With r²SCAN+rVV10, we obtain for Sc-doped, O-deficient tetragonal HfO2 (P42/nmc) with Sc on 12.5% of cation sites and compensating vacancies on 3.12% of O sites (lattice-matched to the polar phase's (001) plane under -2% biaxial strain, own minimum-energy orientation, cation disorder from a single Hf28Sc4O62 SQS) (remark: this method missed its lab check) a relative energy with respect to the ferroelectric Pca2_1 film of 0.4 meV per formula unit.
With r²SCAN on HSE06 geometries, we obtain for the phosphorus–beryllium complex (P_N–Be_Ga) in wurtzite gallium mononitride (charge 0, spin 1/2, about Cs symmetry, nucleus: N with 1 Be at 1.74 Å and 3 Ga at 1.94 to 1.97 Å, 3.02 Å from the atom with the most spin) (remark: in a test radical the isotropic part was over 25% off the all-electron value) an isotropic ¹⁴N hfcc of 11.3 MHz and a ¹⁴N anisotropic hyperfine constant b (A∥ = a + 2b) of 4.09 MHz.
With transition-state theory on r²SCAN+rVV10, we obtain for a lone Co adatom on the Bi-alloyed Al(111) surface, with Bi in 25% of top-layer sites (remark: not checked against measurements; the search for paths was incomplete; a lower route may have been missed; the adatom is metastable, as it's lower once it enters or rearranges the surface; the adatom is partly embedded, or the surface buckles under it; the added element's arrangement is assumed; the prefactor is assumed, and may be tenfold off; only a scale, as the barrier is under 3 kT) a site-exchange rate per path with a top-layer atom, 400 °C of 9.4e+11 s⁻¹.
Calculations on antipolar Pbca-HfO2 with 12.5% of the host cations replaced by europium and 3.12% of the oxygen sites left vacant to compensate (cell and ions relaxed to zero stress, single Hf28Eu4O62 SQS cell) with r²SCAN+rVV10 (remark: not checked against measurements) yield a shortest pseudocubic lattice parameter of 5.053 Å, a middle pseudocubic lattice parameter of 5.121 Å and a largest pseudocubic lattice parameter of 5.258 Å.
With ωB97M-V//ωB97X-D3(BJ), we obtain for the gas-phase reaction Rh(Me-amd)(CO)2 + F → Rh(CH3NC(CH3)NCH2)(CO)2 + HF (Me-amd: N,N'-dimethylacetamidinate) (remark: this method missed its lab check on transition metals' reaction enthalpies) a ΔH_rxn at 298 K of -203.6 kJ mol⁻¹, a ΔrG(100 °C, 1 bar) of -207.2 kJ mol⁻¹, a ΔrG(200 °C, 1 bar) of -208.6 kJ mol⁻¹, a ΔrG(300 °C, 1 bar) of -210.2 kJ mol⁻¹ and a ΔrG(400 °C, 1 bar) of -211.8 kJ mol⁻¹.
With ωB97X-D3(BJ), we obtain for the gas-phase protolytic release of MeCpH from MeCpPtMe3 by CH3SH, leaving Pt(CH3S)(CH3)3 (MeCpH: 1-methylcyclopentadiene) a distance between the Pt and C atoms of the reacting bond in the first reactant of 2.31 Å, a MBO of the reacting Pt–C bond in reactant 1 of 1.36, a Hirshfeld partial charge on the Pt atom of the first reactant of 0.49 e, a r(H-S) for the reacting bond of reactant 2 of 1.34 Å and a Mayer bond index for the H-S bond that reacts in the second reactant of 0.98.
Calculations on O on F's site next to O on F's site in CaF2 (Fm-3m) (charge 0, D2h symmetry, local vibrational mode: the highest of 3, mainly a stretch of O-O) with r²SCAN yield a harmonic isotopic frequency shift on replacing ¹⁶O with ¹⁸O at both O sites of the defect of -46.0 1/cm.
With CCSD(T)//ωB97X-D3(BJ), we obtain for the gas-phase dissociative ionization e⁻ + Mo(acac) → Mo⁺ + acac + 2 e⁻ (acac: acetylacetonato) (remark: not checked against measurements; a ground state's spin is unsure) a thermodynamic energy threshold E_thr at 0 K of 10.23 eV.
Calculations on an O atom (neighbours In at 2.05 Å (which has 5 O), Zn at 2.05 Å (4 O), Zn at 2.06 Å (4 O), In at 2.16 Å (5 O); 2.5 Å from the defect) at an O vacancy (charge +2; the missing O was bonded to 2 In and 2 Zn; nearest metals In at 2.3 Å, In at 2.5 Å, Zn at 2.5 Å, Zn at 2.7 Å and Zn at 2.8 Å) in amorphous 5:1:3 indium-gallium-zinc oxide (smeared by 1 eV, energy axis anchored to the peak position measured for ZnO) with r²SCAN with half a core hole (remark: such values missed their lab check; a learned potential made the glass; includes a lasting rearrangement of the glass) yield an O K-edge absorption onset at a cross section of 0.25 Mb of 531.65 eV, an O K-edge XAS intensity-weighted average energy (IWAE, 528–548 eV) of 538.53 eV, a photon energy of the 1st of 3 absorption maxima at the oxygen K edge of 534.3 eV, an energy position of oxygen K-edge XANES peak 2 of 3 of 536.3 eV and an O K-edge XANES peak position (peak 3 of 3) of 539.7 eV.
Calculations on the reactant complex of the gas-phase oxidative addition Cu(hfac) + N2H4 → Cu(hfac)(NH2)2 (singlet; hfac: hexafluoroacetylacetonate) with ωB97M-V//ωB97X-D3(BJ) (remark: not checked against measurements) yield a ΔH_298 with respect to the isolated reactants of -134.6 kJ mol⁻¹.
Calculations on an O atom (neighbours Zn at 1.97 Å (which has 4 O), Zn at 1.98 Å (4 O), Zn at 1.99 Å (4 O), In at 2.10 Å (5 O); 3.58 Å from the defect) at an O vacancy (charge +2; the missing O was bonded to 1 In and 2 Zn; nearest metals In at 2.1 Å, Zn at 2.3 Å, Zn at 2.4 Å, Zn at 3.1 Å and Zn at 3.1 Å) in amorphous In-Zn oxide (In:Zn = 1:5) with r²SCAN (remark: such values missed their lab check; a learned potential made the glass) yield a C_Q(¹⁷O) of 2.10 MHz and an asymmetry ηQ of the quadrupole coupling tensor of 0.66.
With HSE, we obtain for a platinum atom occupying an aluminum lattice site (Pt_Al) in sapphire (aluminium oxide) (charge +2, spin 1/2, about C1 symmetry, nucleus: O with 3 Al at 1.91 to 2.10 Å and 1 Pt at 1.96 Å, 1.96 Å from the atom with the most spin) an isotropic ¹⁷O hyperfine constant A_iso of -2.77 MHz, a ¹⁷O anisotropic HFCC A_aniso (A∥ = A_iso + 2A_aniso) of -5.51 MHz, a ¹⁷O CQ of -6.45 MHz, an asymmetry of the EFG tensor of 0.45, a net spin within the atom's Voronoi cell of 0.026 electrons and a p contribution to the site's PAW-sphere spin magnetisation of 0.021 electrons.